potassium zinc arsenide (KZnAs) [P63/mmc, no. 194] / evGW0 / calculated energy gap 1.55 eV
magnesium palladium oxide (MgPd3O6) [Cmmm, no. 65], (021) surface / r2SCAN+rVV10 / VBM depth below vacuum 6.25 eV
Y-Tc-Ru-Rh compound Y4Tc6RuRh [P-3m1, no. 164], (10-12) surface / r2SCAN / surface formation energy 2.06 J m⁻²
LaHBr2 [R3m, no. 160], temperature: 300 / r2SCAN+rVV10 / vdW-corrected r2SCAN phonon thermal conductivity κ_ph in the direction of best heat conduction at 300 K 9.1 W/m-K / average lattice thermal conductivity κ_L at 300 K without isotope scattering (Boltzmann transport equation, r2SCAN) 6.61 W/m-K / Γ_4ph/Γ_total of heat-carrying phonons at 300 K (r2SCAN, BTE) 10.0 % / mean free path above which phonons carry half of the heat at 300 K (Boltzmann transport, r²SCAN) 37.5 nm / κ_lat along the a axis at 300 K from the phonon Boltzmann equation in r2SCAN 9.11 W/m-K / κ_lat,b (300 K, BTE, r2SCAN) 9.11 W/m-K
hafnium titanium oxide (Hf2TiO6) [P42/mnm, no. 136] / r2SCAN+U / magnetic moment per atom 0.00 Bohr magnetons per atom
platinum indium arsenide (PtInAs) [F-43m, no. 216] / r2SCAN+rVV10 / average volume per atom 20.2 A^3/atom
barium copper oxide (Ba2CuO3) [Cmcm, no. 63] / r2SCAN+U / modulus of rigidity 40 GPa / Young's modulus (Y) 105 GPa
Sb4O5Cl2 [P21/c] / r2SCAN+rVV10 / theoretical density 4.98 g/cm3 / decomposition energy ΔE_d (compound minus competing phases) -5 meV/atom / cohesive energy of the solid 3.95 eV per atom [experiment: density = 5.01 g/cm³]
Mo6OsGe [Pm-3] / anisotropic Eliashberg theory in r2SCAN / r2SCAN superconducting critical temperature from the anisotropic Eliashberg equations 14.0 K
BeSiS3 [P42/mnm], temperature: 300 / r2SCAN+rVV10 / lattice thermal conductivity along the most conductive direction at 300 K (BTE, r2SCAN) 21.20 W/m-K / average lattice thermal conductivity κ_L at 300 K without isotope scattering (Boltzmann transport equation, r2SCAN) 19.19 W/m-K / Γ_4ph/Γ_total of heat-carrying phonons at 300 K (r2SCAN, BTE) 5.8 % / mean free path above which phonons carry half of the heat at 300 K (Boltzmann transport, r²SCAN) 68.4 nm / κ_lat along the a axis at 300 K from the phonon Boltzmann equation in r2SCAN 17.41 W/m-K / κ_lat,b (300 K, BTE, r2SCAN) 17.41 W/m-K
Li12Al3Si4 [I-43d] / r2SCAN / theoretical density 1.59 g/cm3 / decomposition energy ΔE_d (compound minus competing phases) 135 meV/atom / cohesive energy of the solid 2.68 eV per atom / electronic DOS g(E_F) 0.30 per eV per atom
K-Zr-Ni-Bi compound KZr2Ni2Bi3 [P-3m1, no. 164] / r2SCAN / theoretical density 7.86 g/cm3 / decomposition energy ΔE_d (compound minus competing phases) 120 meV/atom / cohesive energy of the solid 3.95 eV per atom / electronic DOS g(E_F) 0.34 per eV per atom
MoTe3O9 [R-3] / DD-r2SCANH with spin-orbit coupling / DD-r2SCANH minimum direct gap minus fundamental gap 0.22 eV
Zn5Be4Fe3Si6O24 [P1, no. 1] / PBEsol, Reuss's bound at 300 K / PBEsol Reuss bulk modulus K_R at 300 K 135.2 GPa
titanium nitride (Ti3N5) [P4/nmm, no. 129] / r2SCAN / bulk modulus K 188 GPa
Hf-Pd-Au compound HfPd2Au3 [C2/m, no. 12], (13-1) surface / r2SCAN / surface formation energy 1.24 J m⁻²
antifluorite Li2Te / HSE06 / calculated smallest valence-to-conduction band separation at the same k-point 4.04 eV / calculated fundamental gap including spin–orbit effects 2.89 eV
TlNi3ScHf3Te8 [P3m1] / Boltzmann equation in the hybrid HSE06+D3 (remark: without scattering by electrons) / average lattice thermal conductivity at 300 K (HSE06) 3.26 W/m-K
Ni5O4S [P63/mmc, no. 194], compare: mixture / PBEsol / GGA-PBEsol bandgap E_g 0.22 eV
barium aluminum tungsten oxide (Ba4Al6WO16) [I-4m2, no. 119], (101) surface / r2SCAN (remark: may be polar) / surface formation energy 1.19 J m⁻²
Cs3KPdPtC4 [Cm, no. 8] / r2SCAN / magnetic moment per atom 0.00 Bohr magnetons per atom
strontium lead selenide (SrPb4Se5) [I4/m, no. 87], temperature: 600, bands: hse06, carriers: holes, doping: 19 / strained cells' levels (r2SCAN, without spin-orbit coupling) / hole deformation potential 2.1 eV
Ca2YCu2Si2S [R-3m, no. 166] / phonons alone in PBEsol, at 300 K / electron mean free path λ (300 K) 17.0 nm
samarium copper oxide (SmCuO3) [Pnma, no. 62] / r2SCAN+U / bulk modulus K 131 GPa
mercury titanium oxide (HgTi2O5) [P-1, no. 2], (100) surface / r2SCAN / VBM depth below vacuum 7.00 eV
CsInSb2As2 [C2, no. 5] / r2SCAN / magnetic moment per atom 0.00 Bohr magnetons per atom
ScHfAu2 [Fm-3m], gap: HSE06, wavelength: 248, period: 100, width: 30, height: 150 / r2SCAN, with independent particles / thin-film refractive index (n) at λ = 248 nm 2.49 / k_film(248 nm) 1.67
HgWSe2 [P-6m2] / G0W0 from r2SCAN (with r2SCAN's spin-orbit coupling added) / minimum vertical band gap from one-shot GW with spin-orbit coupling 1.29 eV / calculated ΔE_g (direct minus fundamental, SOC-corrected G0W0) 0.15 eV
Cd2Ge2AsP3 [Pc, no. 7] / HSE06 / calculated smallest valence-to-conduction band separation at the same k-point 1.52 eV
barium magnesium bismuth antimonide (BaMg2BiSb) [P3m1, no. 156], temperature: 300, bands: hse06, carriers: electrons, doping: 19 / AMSET (r2SCAN's bands fitted to HSE06's, with spin-orbit coupling) / AMSET-predicted Seebeck coefficient α at 300 K for 10¹⁹ cm⁻³ electron doping -315 uV/K / peak n-type thermoelectric power factor S²σ at 300 K from AMSET 44.3 μW/(cm K²) / AMSET power factor at 300 K and optimal electron doping along the most favourable axis 61.6 μW/(cm K²) / AMSET n-type PF_best/PF_worst at 300 K and the optimal doping for the best axis 6.4 / maximum n-type thermoelectric figure of merit at 300 K for an assumed κ_L 0.78
LiGaTi2O6 [R3] / r2SCAN / theoretical density 4.51 g/cm3 / cohesive energy of the solid 5.95 eV per atom
platinum gallium oxide (Pt2Ga2O7) [C2/m, no. 12], temperature: 300, mass of: Pt, mass: 118.7 / Boltzmann equation in the hybrid HSE06, with Pt's mass set to 118.7 / average lattice thermal conductivity at 300 K from the Boltzmann transport equation (HSE06, mass of one element changed) 16.69 W/m-K / largest principal value of the HSE06 BTE lattice thermal conductivity tensor at 300 K after mass substitution on one element 35.10 W/m-K / smallest eigenvalue of κ_lat (HSE06, phonon BTE, T = 300 K, one element's mass altered) 5.78 W/m-K / κ_L,max/κ_L,min at 300 K (HSE06 phonon BTE, mass of one element altered) 6.07 / average isotopically pure lattice thermal conductivity at 300 K (BTE, HSE06, atomic mass of one element changed) 16.82 W/m-K / average phonon linewidth-to-frequency ratio at 300 K from the HSE06 Boltzmann transport equation with the mass of one element altered 0.99 %